Computed values

Formula  Functional  Result
R-3c Ga2O3(0001) on Pnnm RuP2(010)  r2SCAN+rVV10 with HSE06 band edges  valence band lineup (Ga<sub>2</sub>O<sub>3</sub> measured from RuP<sub>2</sub>) -3.46 eV; conduction band lineup (Ga<sub>2</sub>O<sub>3</sub> measured from RuP<sub>2</sub>) 0.124 eV
IrO<sub>2</sub>–Ge(001) interface  r²SCAN  interfacial energy -1.20 J m⁻²